First-principles data

Calculations on YTiO₃ in Pm3̄m with LAK (remark: doubtful: it includes the strain energy of another functional's geometry) yield a ΔH_f of -3.26 eV per atom.